Relaxed structures from a DFT study of these cases:
- tricarbonyl(trimethylenemethane)ruthenium adsorbed on a full inhibitor layer of butanal (bound by butanal → C4H7O* + ½ H2; 6.1 per nm²) on bare Co(0001)
- the reaction Ru(tmm)(CO)3 → C7H5O3Ru* + H* (by C-H scission; Ru(tmm)(CO)3 = tricarbonyl(trimethylenemethane)ruthenium) at a full inhibitor layer of butanal (bound by butanal → C4H7O* + ½ H2; 6.1 per nm²) on bare Co(0001)
- the reaction Ru(tmm)(CO)3 → Ru(tmm)(CO)2* + CO* (Ru(tmm)(CO)3 = tricarbonyl(trimethylenemethane)ruthenium) at a full inhibitor layer of butanal (bound by butanal → C4H7O* + ½ H2; 6.1 per nm²) on bare Co(0001)
- the reaction [C4H7O]* + Ru(tmm)(CO)3 → [C4H7O]Ru(tmm)(CO)2* + CO (Ru(tmm)(CO)3 = tricarbonyl(trimethylenemethane)ruthenium) at a full inhibitor layer of butanal (bound by butanal → C4H7O* + ½ H2; 6.1 per nm²) on bare Co(0001)
- tricarbonyl(trimethylenemethane)ruthenium adsorbed on a full inhibitor layer of butanal (bound by butanal → C4H7O* + ½ H2; 6.1 per nm²), less one molecule per cell, on bare Co(0001)
- the reaction Ru(tmm)(CO)3 → C7H5O3Ru* + H* (by C-H scission; Ru(tmm)(CO)3 = tricarbonyl(trimethylenemethane)ruthenium) at a full inhibitor layer of butanal (bound by butanal → C4H7O* + ½ H2; 6.1 per nm²), less one molecule per cell, on bare Co(0001)
- the reaction Ru(tmm)(CO)3 → Ru(tmm)(CO)2* + CO* (Ru(tmm)(CO)3 = tricarbonyl(trimethylenemethane)ruthenium) at a full inhibitor layer of butanal (bound by butanal → C4H7O* + ½ H2; 6.1 per nm²), less one molecule per cell, on bare Co(0001)
- the reaction [C4H7O]* + Ru(tmm)(CO)3 → [C4H7O]Ru(tmm)(CO)2* + CO (Ru(tmm)(CO)3 = tricarbonyl(trimethylenemethane)ruthenium) at a full inhibitor layer of butanal (bound by butanal → C4H7O* + ½ H2; 6.1 per nm²), less one molecule per cell, on bare Co(0001)

They can include metastable forms and reference structures, such as a clean host or a free molecule. Learned potentials proposed many of the starting structures, and made any amorphous part.

A slab (C43Co112H69O12Ru, net moment 197.3 μB), relaxed in r2SCAN+rVV10 with the first 56 atoms held:
237
Lattice="13.0347 0 0 -6.5174 11.2884 0 0 0 30" pbc="T T F"
Co 3.724 0.537 6
Co 10.242 0.537 6
Co -0.466 1.344 6
Co 6.052 1.344 6
Co 1.862 2.15 6
Co 8.38 2.15 6
Co 4.19 2.957 6
Co 10.707 2.957 6
Co 0 3.763 6
Co 6.517 3.763 6
Co 2.328 4.569 6
Co 8.845 4.569 6
Co -1.862 5.375 6
Co 4.655 5.375 6
Co 0.465 6.182 6
Co 6.983 6.182 6
Co -3.724 6.988 6
Co 2.793 6.988 6
Co -1.397 7.794 6
Co 5.121 7.794 6
Co 0.931 8.601 6
Co 7.448 8.601 6
Co -3.259 9.407 6
Co 3.259 9.407 6
Co -0.931 10.213 6
Co 5.586 10.213 6
Co -5.121 11.02 6
Co 1.397 11.02 6
Co 5.121 0.269 8.001
Co 11.638 0.269 8.001
Co 0.931 1.075 8.001
Co 7.448 1.075 8.001
Co 3.259 1.881 8.001
Co 9.776 1.881 8.001
Co -0.931 2.688 8.001
Co 5.586 2.688 8.001
Co 1.397 3.494 8.001
Co 7.914 3.494 8.001
Co 3.724 4.3 8.001
Co 10.242 4.3 8.001
Co -0.465 5.107 8.001
Co 6.052 5.107 8.001
Co 1.862 5.913 8.001
Co 8.38 5.913 8.001
Co -2.328 6.719 8.001
Co 4.19 6.719 8.001
Co 0 7.526 8.001
Co 6.517 7.526 8.001
Co -4.19 8.332 8.001
Co 2.328 8.332 8.001
Co -1.862 9.138 8.001
Co 4.655 9.138 8.001
Co 0.466 9.945 8.001
Co 6.983 9.945 8.001
Co -3.724 10.751 8.001
Co 2.793 10.751 8.001
Co 6.036 1.339 10.028
Co 8.388 2.158 10.02
Co 4.657 5.374 10.026
Co 2.802 6.977 10.034
Co -1.398 7.796 10.015
Co -3.245 9.394 10.038
Co 5.573 10.206 10.013
Co -5.109 11.027 10.026
Co 3.732 0.539 10.067
Co 10.251 0.527 10.056
Co -0.47 1.336 10.063
Co 1.88 2.163 10.053
Co 4.202 2.962 10.09
Co 10.71 2.963 10.053
Co 0.006 3.76 10.061
Co 6.506 3.76 10.06
Co 2.342 4.581 10.092
Co 8.862 4.587 10.055
Co -1.848 5.384 10.08
Co 0.467 6.186 10.069
Co 6.991 6.183 10.074
Co -3.714 7.004 10.097
Co 5.132 7.79 10.082
Co 0.941 8.618 10.053
Co 7.451 8.6 10.079
Co 3.275 9.42 10.077
Co -0.915 10.211 10.085
Co 1.401 11.018 10.081
Co 0.934 1.076 11.935
Co 7.462 1.121 11.944
Co 9.766 1.871 11.942
Co 7.91 3.506 11.911
Co 2.346 8.31 11.922
Co 6.969 9.991 11.945
Co -3.724 10.732 11.932
Co 11.643 0.228 12.023
Co -0.944 2.663 12.029
Co 1.391 3.486 12.012
Co -0.439 5.066 12.044
Co 6.035 5.101 12.015
Co 1.832 5.914 12.026
Co 8.393 5.908 12.028
Co 4.18 6.663 11.998
Co -0.015 7.56 11.975
Co -1.864 9.1 12.003
Co 5.142 0.242 12.064
Co 3.349 1.828 12.062
Co 5.636 2.654 12.054
Co 3.713 4.244 12.078
Co 10.319 4.264 12.065
Co -2.313 6.688 12.059
Co 6.541 7.501 12.061
Co -4.2 8.34 12.061
Co 4.668 9.101 12.076
Co 0.498 9.946 12.076
Co 2.823 10.728 12.088
C 8.268 0.611 13.564
O 2.115 2.34 13.643
C 2.85 3.439 13.587
C -3.083 5.945 13.61
C -5.377 9.452 13.586
O 9.216 4.864 13.705
C 0.521 6.959 13.653
C -0.97 2.017 13.779
C 6.219 4.509 13.779
O 0.555 5.672 13.786
O 7.603 8.166 13.785
C 4.308 8.367 13.768
O 1.619 10.614 13.784
C -1.558 10.811 13.784
O 11.858 0.79 13.986
O 6.168 3.259 13.965
O 3.933 7.173 13.956
O -1.833 9.595 13.981
H 9.318 2.289 14.367
H -4.404 11.15 14.428
H 1.392 8.63 14.622
C 8.653 1.49 14.731
H -0.144 3.739 14.722
H 7.027 6.239 14.71
H -2.26 7.573 14.711
H 5.745 1.241 14.773
H 3.594 5.056 14.756
H 5.067 10.086 14.783
C -5.047 10.326 14.77
C 3.004 4.151 14.904
C -2.859 6.684 14.903
C 0.763 7.778 14.89
C 5.13 0.376 15.014
H 7.734 2.036 14.991
C -0.757 2.879 14.996
C 6.435 5.368 14.998
C 4.458 9.212 15.005
H -5.989 10.83 15.031
H -0.206 8.242 15.126
H 4.128 0.784 15.208
H -1.75 3.294 15.221
H 1.991 4.492 15.154
H -3.856 7.04 15.195
H 3.447 9.602 15.187
H 5.451 5.782 15.252
H 10.217 0.406 15.715
H -1.277 5.491 15.733
H -3.477 9.221 15.709
H 4.547 2.947 15.791
H 2.302 6.631 15.836
H 0.787 1.74 15.934
H 8.016 4.232 15.881
C 9.241 0.821 15.968
C -2.251 5.875 16.045
H 5.947 8.041 16.013
C -4.442 9.645 15.99
H 0.111 10.494 15.995
C 3.561 3.327 16.062
C 1.336 7.061 16.106
C -0.184 2.159 16.211
H 2.916 2.459 16.234
C 7.06 4.659 16.194
C 4.97 8.475 16.239
C -0.861 10.93 16.243
H -2.883 5.008 16.263
H -5.076 8.811 16.305
H 2.089 11.271 16.268
H 0.688 6.229 16.397
H 12.21 1.314 16.48
H 6.431 3.821 16.507
H 4.306 7.639 16.474
H -1.519 10.092 16.489
H 2.793 0.228 16.827
H 10.001 2.656 16.846
H 2.152 8.86 16.993
C 9.386 1.799 17.127
H 0.576 3.97 17.124
H 7.882 6.472 17.053
H -1.484 7.619 17.077
C -4.259 10.618 17.144
H 6.388 1.455 17.174
H 4.286 5.041 17.172
H 5.735 10.259 17.199
C 3.659 4.161 17.333
C -2.091 6.736 17.292
C 1.508 8.023 17.274
C 5.789 0.579 17.435
C -0.026 3.1 17.397
C 7.275 5.616 17.358
C 5.08 9.415 17.431
H 8.418 2.188 17.45
H 0.552 8.441 17.594
H -5.216 10.941 17.563
H -0.995 3.469 17.742
H 2.678 4.513 17.658
H 6.328 6.013 17.734
H -3.06 7.085 17.66
H 4.105 9.826 17.704
H 4.813 0.942 17.766
H -3.677 10.163 17.947
H 9.86 1.321 17.988
H -1.6 6.186 18.098
H 1.962 7.53 18.137
H 0.467 2.605 18.237
H 4.096 3.584 18.152
H 7.786 5.128 18.191
H 6.273 0.085 18.281
H 5.49 8.904 18.305
O 7.766 8.141 19.519
O -0.798 9.037 19.776
O 2.702 1.248 19.87
C -4.557 8.791 20.135
C 2.868 0.222 20.348
C -1.774 9.345 20.288
Ru -3.371 9.829 21.219
H -3.965 7.62 22.929
C -3.17 8.355 22.895
C -4.761 10.168 22.946
H -2.164 7.974 23.024
H 7.444 9.474 22.98
C -2.396 10.633 23.071
H -5.002 11.21 23.114
H 3.933 0.397 23.243
H -1.374 10.304 23.204
C -3.455 9.698 23.293

A slab (C43Co112H69O12Ru, net moment 197.4 μB), relaxed in r2SCAN+rVV10 with the first 56 atoms held:
237
Lattice="13.0347 0 0 -6.5174 11.2884 0 0 0 30" pbc="T T F"
Co 3.724 0.537 6
Co 10.242 0.537 6
Co -0.466 1.344 6
Co 6.052 1.344 6
Co 1.862 2.15 6
Co 8.38 2.15 6
Co 4.19 2.957 6
Co 10.707 2.957 6
Co 0 3.763 6
Co 6.517 3.763 6
Co 2.328 4.569 6
Co 8.845 4.569 6
Co -1.862 5.375 6
Co 4.655 5.375 6
Co 0.465 6.182 6
Co 6.983 6.182 6
Co -3.724 6.988 6
Co 2.793 6.988 6
Co -1.397 7.794 6
Co 5.121 7.794 6
Co 0.931 8.601 6
Co 7.448 8.601 6
Co -3.259 9.407 6
Co 3.259 9.407 6
Co -0.931 10.213 6
Co 5.586 10.213 6
Co -5.121 11.02 6
Co 1.397 11.02 6
Co 5.121 0.269 8.001
Co 11.638 0.269 8.001
Co 0.931 1.075 8.001
Co 7.448 1.075 8.001
Co 3.259 1.881 8.001
Co 9.776 1.881 8.001
Co -0.931 2.688 8.001
Co 5.586 2.688 8.001
Co 1.397 3.494 8.001
Co 7.914 3.494 8.001
Co 3.724 4.3 8.001
Co 10.242 4.3 8.001
Co -0.465 5.107 8.001
Co 6.052 5.107 8.001
Co 1.862 5.913 8.001
Co 8.38 5.913 8.001
Co -2.328 6.719 8.001
Co 4.19 6.719 8.001
Co 0 7.526 8.001
Co 6.517 7.526 8.001
Co -4.19 8.332 8.001
Co 2.328 8.332 8.001
Co -1.862 9.138 8.001
Co 4.655 9.138 8.001
Co 0.466 9.945 8.001
Co 6.983 9.945 8.001
Co -3.724 10.751 8.001
Co 2.793 10.751 8.001
Co 6.037 1.339 10.026
Co 8.389 2.161 10.022
Co 4.655 5.375 10.025
Co 2.801 6.976 10.033
Co -1.397 7.795 10.015
Co -3.244 9.393 10.037
Co 5.573 10.206 10.014
Co -5.109 11.027 10.027
Co 3.733 0.538 10.065
Co 10.251 0.528 10.056
Co -0.469 1.337 10.065
Co 1.88 2.162 10.053
Co 4.203 2.962 10.088
Co 10.711 2.962 10.055
Co 0.005 3.76 10.062
Co 6.508 3.762 10.062
Co 2.342 4.578 10.096
Co 8.863 4.588 10.055
Co -1.848 5.384 10.079
Co 0.468 6.185 10.07
Co 6.989 6.185 10.072
Co -3.714 7.005 10.096
Co 5.132 7.79 10.082
Co 0.94 8.618 10.054
Co 7.45 8.601 10.081
Co 3.275 9.419 10.076
Co -0.915 10.211 10.083
Co 1.402 11.018 10.08
Co 0.936 1.075 11.938
Co 7.463 1.12 11.941
Co 9.767 1.869 11.943
Co 7.91 3.508 11.919
Co 2.344 8.31 11.921
Co 6.971 9.992 11.948
Co -3.721 10.729 11.931
Co 11.644 0.227 12.024
Co -0.943 2.661 12.034
Co 1.391 3.487 12.012
Co -0.439 5.066 12.045
Co 6.031 5.104 12.014
Co 1.831 5.914 12.026
Co 8.388 5.915 12.025
Co 4.177 6.664 11.998
Co -0.015 7.559 11.976
Co -1.862 9.1 12
Co 5.144 0.242 12.061
Co 3.352 1.827 12.059
Co 5.638 2.654 12.052
Co 3.716 4.244 12.077
Co 10.322 4.263 12.062
Co -2.315 6.688 12.057
Co 6.536 7.504 12.062
Co -4.206 8.341 12.063
Co 4.667 9.103 12.075
Co 0.5 9.947 12.077
Co 2.825 10.726 12.085
C 8.277 0.612 13.558
O 2.115 2.346 13.632
C 2.851 3.445 13.583
C -3.103 5.934 13.595
C -5.375 9.447 13.591
O 9.194 4.85 13.688
C 0.516 6.959 13.657
C -0.962 2.008 13.784
C 6.216 4.51 13.776
O 0.554 5.672 13.788
O 7.581 8.165 13.798
C 4.31 8.372 13.77
O 1.625 10.616 13.784
C -1.548 10.808 13.78
O 11.861 0.781 13.987
O 6.177 3.258 13.96
O 3.924 7.181 13.954
O -1.835 9.595 13.979
H 9.35 2.281 14.347
H -4.372 11.134 14.419
H 1.376 8.633 14.632
C 8.668 1.498 14.716
H -0.128 3.722 14.735
H 7.007 6.245 14.71
H -2.288 7.563 14.699
H 5.789 1.225 14.765
H 3.575 5.066 14.758
H 5.098 10.073 14.796
C -5.029 10.325 14.768
C 2.997 4.153 14.903
C -2.879 6.668 14.89
C 0.749 7.778 14.897
C 5.157 0.372 15.007
H 7.758 2.064 14.962
C -0.745 2.864 15.005
C 6.423 5.369 14.997
C 4.472 9.21 15.011
H -5.963 10.847 15.024
H -0.223 8.236 15.128
H 4.165 0.802 15.2
H -1.735 3.282 15.231
H 1.981 4.479 15.16
H -3.876 7.013 15.194
H 3.467 9.618 15.192
H 5.435 5.773 15.251
H 10.21 0.411 15.733
H -1.278 5.483 15.693
H -3.481 9.2 15.724
H 4.558 2.962 15.777
H 2.29 6.636 15.844
H 0.798 1.722 15.942
H 8.015 4.249 15.879
C 9.234 0.839 15.967
C -2.253 5.853 16.018
H 5.935 8.004 16.017
C -4.438 9.647 15.997
H 0.114 10.463 15.99
C 3.569 3.331 16.056
C 1.321 7.06 16.113
C -0.176 2.136 16.218
H 2.935 2.456 16.23
C 7.055 4.665 16.193
H -2.875 4.979 16.231
C 4.964 8.453 16.241
C -0.85 10.915 16.236
H 8.588 0.01 16.27
H -5.088 8.831 16.324
H 0.678 6.223 16.398
H 12.219 1.288 16.479
H 6.436 3.819 16.504
H 4.284 7.627 16.465
H -1.525 10.09 16.478
H 2.846 0.224 16.804
H 10.009 2.674 16.83
H 2.116 8.866 17.009
C 9.371 1.833 17.113
H 0.568 3.947 17.148
H 7.857 6.485 17.058
H -1.503 7.596 17.061
C -4.237 10.638 17.134
H 6.45 1.412 17.179
H 4.272 5.058 17.16
H 5.785 10.192 17.241
C 3.667 4.163 17.328
C -2.093 6.701 17.274
C 1.488 8.016 17.288
C 5.813 0.561 17.429
H 8.404 2.247 17.404
C -0.025 3.067 17.413
C 7.261 5.621 17.36
C 5.084 9.377 17.444
H -5.191 11.002 17.526
H 0.527 8.416 17.62
H 4.845 0.959 17.743
H 2.682 4.493 17.666
H 6.31 6.004 17.739
H -3.061 7.03 17.659
H 4.123 9.833 17.696
H -0.997 3.42 17.767
H 9.816 1.364 17.992
H -3.682 10.186 17.959
H 4.126 3.594 18.139
H -1.585 6.147 18.067
H 1.959 7.521 18.14
H 0.476 2.569 18.247
H 7.78 5.135 18.19
H 6.26 0.051 18.286
H 5.441 8.839 18.325
O 7.975 8.277 19.5
O 2.952 1.404 19.7
O 11.494 0.527 19.753
C -5.232 9.249 20.079
C 12.458 0.143 20.234
C 2.217 0.687 20.206
Ru -5.518 10.824 21.128
C -4.167 10.27 22.83
H 6.676 8.747 22.9
H -3.936 9.213 22.878
C 6.498 9.814 22.851
C 0.773 0.802 22.963
H 5.475 10.134 23.002
H -3.333 10.947 22.963
H -0.232 1.173 23.117
H 1.572 1.52 23.101
C -5.476 10.706 23.204

A slab (C39Co112H62O11Ru, net moment 198.3 μB), relaxed in r2SCAN+rVV10 with the first 56 atoms held:
225
Lattice="13.0347 0 0 -6.5174 11.2884 0 0 0 30" pbc="T T F"
Co 3.724 0.537 6
Co 10.242 0.537 6
Co -0.466 1.344 6
Co 6.052 1.344 6
Co 1.862 2.15 6
Co 8.38 2.15 6
Co 4.19 2.957 6
Co 10.707 2.957 6
Co 0 3.763 6
Co 6.517 3.763 6
Co 2.328 4.569 6
Co 8.845 4.569 6
Co -1.862 5.375 6
Co 4.655 5.375 6
Co 0.465 6.182 6
Co 6.983 6.182 6
Co -3.724 6.988 6
Co 2.793 6.988 6
Co -1.397 7.794 6
Co 5.121 7.794 6
Co 0.931 8.601 6
Co 7.448 8.601 6
Co -3.259 9.407 6
Co 3.259 9.407 6
Co -0.931 10.213 6
Co 5.586 10.213 6
Co -5.121 11.02 6
Co 1.397 11.02 6
Co 5.121 0.269 8.001
Co 11.638 0.269 8.001
Co 0.931 1.075 8.001
Co 7.448 1.075 8.001
Co 3.259 1.881 8.001
Co 9.776 1.881 8.001
Co -0.931 2.688 8.001
Co 5.586 2.688 8.001
Co 1.397 3.494 8.001
Co 7.914 3.494 8.001
Co 3.724 4.3 8.001
Co 10.242 4.3 8.001
Co -0.465 5.107 8.001
Co 6.052 5.107 8.001
Co 1.862 5.913 8.001
Co 8.38 5.913 8.001
Co -2.328 6.719 8.001
Co 4.19 6.719 8.001
Co 0 7.526 8.001
Co 6.517 7.526 8.001
Co -4.19 8.332 8.001
Co 2.328 8.332 8.001
Co -1.862 9.138 8.001
Co 4.655 9.138 8.001
Co 0.466 9.945 8.001
Co 6.983 9.945 8.001
Co -3.724 10.751 8.001
Co 2.793 10.751 8.001
Co 6.052 1.358 10.036
Co -0.005 3.77 10.027
Co -1.86 5.367 10.043
Co -1.385 7.788 10.047
Co -3.25 9.401 10.039
Co -0.901 10.21 10.031
Co 5.582 10.21 10.005
Co -5.097 11.028 10.029
Co 3.737 0.541 10.056
Co 10.254 0.544 10.069
Co -0.447 1.345 10.064
Co 1.889 2.154 10.05
Co 8.387 2.158 10.059
Co 4.214 2.969 10.099
Co 10.708 2.971 10.075
Co 6.52 3.767 10.084
Co 2.343 4.565 10.051
Co 8.843 4.583 10.083
Co 4.644 5.377 10.067
Co 0.448 6.187 10.056
Co 6.972 6.18 10.054
Co -3.727 7.01 10.068
Co 2.809 6.998 10.055
Co 5.141 7.794 10.075
Co 0.945 8.589 10.067
Co 7.462 8.603 10.094
Co 3.267 9.424 10.098
Co 1.41 11.031 10.092
Co 5.14 0.237 11.949
Co 1.835 5.913 11.903
Co -2.328 6.732 11.946
Co -3.694 10.703 11.949
Co 11.699 0.254 12.041
Co 0.956 1.064 11.978
Co 7.411 1.091 12.01
Co 3.335 1.811 12.037
Co 9.749 1.88 11.995
Co -0.957 2.655 12.021
Co 1.351 3.517 11.977
Co 7.928 3.474 12.038
Co -0.484 5.059 12.032
Co 6.029 5.098 12.05
Co 8.389 5.93 12
Co 2.359 8.285 12.021
Co -1.841 9.132 11.951
Co 4.709 9.12 12.024
Co 0.474 9.873 12.029
Co 6.977 10.018 11.971
Co 5.61 2.669 12.068
Co 3.661 4.25 12.101
Co 10.267 4.301 12.083
Co 4.235 6.693 12.067
Co -0.019 7.501 12.061
Co 6.557 7.501 12.062
Co -4.171 8.346 12.119
Co 2.805 10.695 12.09
O 2.025 2.22 13.522
C 2.639 3.413 13.539
C 11.556 1.774 13.598
C 9.161 5.25 13.599
C -5.311 9.422 13.579
C 7.683 0.38 13.687
O 10.529 0.962 13.673
C 4.021 8.571 13.656
O 1.554 10.425 13.728
O 9.016 3.957 13.76
C 5.891 4.477 13.81
C -0.019 6.805 13.795
O 3.268 7.517 13.783
O 7.581 8.13 13.766
O 5.754 3.248 14.043
O -0.189 5.576 14.022
H -2.774 6.849 14.475
H -4.525 11.197 14.474
H 6.683 6.223 14.728
H 0.723 8.607 14.661
H 5.011 10.136 14.711
C -3.437 6.039 14.81
C -4.893 10.216 14.793
C -0.823 2.118 14.915
H -0.49 3.161 14.867
C 2.654 4.041 14.902
H 3.284 4.933 14.887
C 4.298 9.339 14.928
C 7.586 1.011 15.043
H 0.103 1.53 14.971
H 7.571 2.097 14.968
C 6.027 5.395 15.001
C 0.186 7.715 14.985
H 1.627 4.408 15.059
H 5.043 5.859 15.143
H -3.002 9.249 15.082
H 8.704 6.57 15.163
H 3.347 9.83 15.179
H 5.455 0.93 15.285
H -0.82 8.065 15.264
H -5.813 10.409 15.369
H 8.485 0.701 15.592
H -1.87 4.81 15.603
C -3.867 9.535 15.694
H -0.249 10.711 15.687
C 6.337 0.511 15.781
H 4.039 2.7 15.853
H 1.851 6.688 15.854
H 5.735 8.044 15.865
H 2.352 2.25 16.05
H 10.399 2.394 16.033
C 3.038 3.102 16.043
C -2.804 5.255 15.952
C 11.349 1.866 16.145
H 7.442 4.203 16.079
C 4.77 8.496 16.109
H -4.289 8.613 16.102
H 11.102 0.802 16.205
H 9.574 4.431 16.239
C 0.886 7.081 16.182
C 6.489 4.703 16.277
H 4.064 7.675 16.274
H 3.555 0.075 16.416
H 5.782 3.913 16.537
H 0.307 6.231 16.555
C -3.427 10.46 16.817
H -1.922 7.007 16.892
H 1.72 8.939 16.912
C -2.543 6.148 17.161
H 7.302 6.507 17.164
C 6.371 0.903 17.253
C 1.095 8.118 17.277
H 5.65 10.121 17.252
H 6.493 1.982 17.37
C -0.969 2.314 17.411
H -0.73 3.38 17.367
C 2.993 3.82 17.385
H 3.649 4.695 17.384
C 6.636 5.683 17.43
C 4.899 9.334 17.374
H -4.28 10.77 17.429
H -0.025 1.775 17.541
H -2.703 9.974 17.477
H 1.981 4.169 17.606
H -3.478 6.537 17.574
H 0.142 8.553 17.589
H 3.951 9.818 17.624
H 5.674 6.124 17.703
H 7.21 0.419 17.76
H 5.452 0.614 17.767
H -2.029 5.599 17.954
H 3.31 3.165 18.198
H 1.578 7.691 18.159
H 5.203 8.722 18.224
H 11.457 2.142 18.301
H 7.045 5.198 18.32
O 7.838 8.429 18.866
H -1.561 7.898 19.282
C -4.48 8.835 19.662
H -0.683 9.452 19.725
O 3.527 1.024 19.916
C -1.382 8.676 20.014
C -3.113 11.248 20.32
H -2.785 6.641 21.007
Ru -3.247 9.458 20.979
C -1.528 8.364 21.402
C -2.58 7.444 21.705
H -0.724 10.273 22.048
C -1.425 9.482 22.287
C -4.536 9.811 22.348
H -2.821 7.249 22.742
O -5.284 10 23.192
H -1.639 9.337 23.338

A slab (C39Co112H62O11Ru, net moment 198.5 μB), relaxed in r2SCAN+rVV10 with the first 56 atoms held:
225
Lattice="13.0347 0 0 -6.5174 11.2884 0 0 0 30" pbc="T T F"
Co 3.724 0.537 6
Co 10.242 0.537 6
Co -0.466 1.344 6
Co 6.052 1.344 6
Co 1.862 2.15 6
Co 8.38 2.15 6
Co 4.19 2.957 6
Co 10.707 2.957 6
Co 0 3.763 6
Co 6.517 3.763 6
Co 2.328 4.569 6
Co 8.845 4.569 6
Co -1.862 5.375 6
Co 4.655 5.375 6
Co 0.465 6.182 6
Co 6.983 6.182 6
Co -3.724 6.988 6
Co 2.793 6.988 6
Co -1.397 7.794 6
Co 5.121 7.794 6
Co 0.931 8.601 6
Co 7.448 8.601 6
Co -3.259 9.407 6
Co 3.259 9.407 6
Co -0.931 10.213 6
Co 5.586 10.213 6
Co -5.121 11.02 6
Co 1.397 11.02 6
Co 5.121 0.269 8.001
Co 11.638 0.269 8.001
Co 0.931 1.075 8.001
Co 7.448 1.075 8.001
Co 3.259 1.881 8.001
Co 9.776 1.881 8.001
Co -0.931 2.688 8.001
Co 5.586 2.688 8.001
Co 1.397 3.494 8.001
Co 7.914 3.494 8.001
Co 3.724 4.3 8.001
Co 10.242 4.3 8.001
Co -0.465 5.107 8.001
Co 6.052 5.107 8.001
Co 1.862 5.913 8.001
Co 8.38 5.913 8.001
Co -2.328 6.719 8.001
Co 4.19 6.719 8.001
Co 0 7.526 8.001
Co 6.517 7.526 8.001
Co -4.19 8.332 8.001
Co 2.328 8.332 8.001
Co -1.862 9.138 8.001
Co 4.655 9.138 8.001
Co 0.466 9.945 8.001
Co 6.983 9.945 8.001
Co -3.724 10.751 8.001
Co 2.793 10.751 8.001
Co 3.725 0.551 10.021
Co 6.058 1.353 10.035
Co 10.703 2.965 10.042
Co 0.006 3.766 10.005
Co 0.464 6.163 10.039
Co 6.991 6.178 9.991
Co 5.113 7.796 10.048
Co 0.942 8.593 10.03
Co -0.904 10.211 10.022
Co 10.256 0.523 10.051
Co -0.462 1.351 10.089
Co 1.863 2.145 10.056
Co 8.38 2.178 10.07
Co 4.203 2.962 10.087
Co 6.527 3.781 10.114
Co 2.348 4.553 10.069
Co 8.827 4.588 10.103
Co -1.867 5.372 10.087
Co 4.639 5.374 10.074
Co -3.707 7 10.075
Co 2.805 6.997 10.074
Co -1.394 7.78 10.07
Co 7.474 8.613 10.059
Co -3.245 9.411 10.061
Co 3.26 9.424 10.1
Co 5.606 10.212 10.059
Co -5.107 11.035 10.092
Co 1.418 11.028 10.076
Co 5.128 0.247 11.917
Co 9.798 1.836 11.931
Co 1.848 5.891 11.929
Co 6.517 7.509 11.896
Co 7.454 1.052 11.99
Co 3.256 1.876 12.019
Co 5.643 2.624 12.025
Co -0.933 2.724 11.994
Co 1.363 3.483 12.008
Co 10.212 4.242 12.001
Co -0.483 5.096 12.026
Co 6.042 5.187 12.018
Co 8.324 5.984 12.022
Co 0.011 7.499 11.985
Co 2.316 8.296 12.015
Co 4.667 9.124 12.035
Co -1.841 9.155 11.963
Co 0.476 9.88 11.996
Co 7.008 9.923 12.031
Co -3.665 10.747 12.02
Co 11.651 0.217 12.074
Co 0.936 1.057 12.062
Co 3.719 4.304 12.097
Co -2.337 6.74 12.113
Co 4.214 6.743 12.096
Co -4.18 8.353 12.065
Co 2.847 10.748 12.147
Co 7.935 3.42 12.187
C 8.065 0.302 13.601
C 2.32 3.722 13.604
C -0.834 7.113 13.611
C -0.9 1.95 13.677
O 3.401 2.987 13.745
C 5.929 4.415 13.687
C 8.855 5.438 13.704
C 4.19 8.376 13.682
C -4.43 10.314 13.652
O 1.504 10.275 13.689
O -0.262 0.825 13.769
O 6.472 3.247 13.783
O 9.144 4.179 13.784
O -1.259 5.874 13.754
O 3.159 7.591 13.78
O -5.063 9.185 13.794
H 2.456 0.88 14.634
H -0.552 8.963 14.639
H 0.76 4.641 14.716
H 8.439 2.055 14.785
H 10.554 2.785 14.815
H -3.843 7.216 14.822
C 8.294 0.983 14.921
C 1.82 4.412 14.852
H 4.357 5.066 14.937
H 2.313 5.394 14.923
C -0.852 7.938 14.87
H 5.912 8.202 14.88
C -4.238 11.126 14.904
C -1.434 2.51 14.967
C 5.45 5.026 14.978
H 5.76 6.076 14.98
C 8.836 6.198 15.005
C 4.931 8.686 14.969
H 5.172 9.756 14.96
H -0.938 3.478 15.12
H -2.186 10.502 15.064
H -1.889 7.968 15.231
H 7.773 6.33 15.253
H 9.206 0.554 15.357
H 6.235 1.235 15.448
H -5.157 11.066 15.499
H 1.082 7.407 15.647
C -3.051 10.619 15.726
H 2.394 9.4 15.836
C 7.112 0.73 15.864
H -2.406 5.481 15.932
H 0.371 10.947 15.87
H 11.337 0.627 15.96
H 1.612 2.613 16.008
C 0.037 7.361 15.972
C 2.057 3.606 16.128
H -0.207 6.304 16.103
H 3.773 7.282 16.12
H -3.286 9.627 16.127
C 11.759 1.611 16.188
H 5.515 3.282 16.222
H 7.004 4.188 16.193
C 5.916 4.299 16.231
C 9.564 5.543 16.173
C 4.205 8.279 16.25
H 3.129 3.438 16.253
H 9.218 4.514 16.293
H 4.177 1.24 16.436
H -0.213 1.439 16.388
C 3.119 9.268 16.643
C 3.81 0.297 16.849
H 3.554 10.248 16.863
H 4.934 8.198 17.06
H 10.012 2.377 17.207
H 0.102 9.159 17.19
C 7.398 1.208 17.279
H 7.67 2.266 17.292
H 0.4 4.412 17.276
H -3.395 7.371 17.334
C -0.151 8.101 17.288
H 6.33 10.307 17.26
C 11.071 2.206 17.408
C 1.483 4.29 17.36
H 2.936 0.524 17.461
C 5.507 5.022 17.503
H 1.912 5.287 17.494
H 5.912 6.038 17.526
C 9.347 6.325 17.461
H 7.245 8.726 17.474
H 2.585 8.943 17.537
H -1.935 11.175 17.502
H 4.42 5.109 17.582
H -1.189 8.038 17.625
H 8.223 0.646 17.724
H -1.522 3.167 17.684
H 8.294 6.309 17.757
H 6.525 1.087 17.924
C 6.974 9.694 17.88
H 0.481 7.681 18.075
H 11.134 1.546 18.275
H 1.686 3.711 18.264
H -3.104 5.913 18.287
H 5.866 4.502 18.393
H 0.242 0.907 18.782
C -5.161 10.335 18.786
H -4.174 8.479 19.326
C 0.866 0.252 19.378
C -4.466 9.461 19.678
O 3.482 10.642 19.752
C 4.556 10.258 19.857
Ru 6.363 9.66 20.047
H 1.455 0.729 20.151
C 5.965 7.797 20.211
O 5.751 6.678 20.317
H -3.851 9.894 20.457
C 6.487 10.003 21.923
O 6.6 10.23 23.038
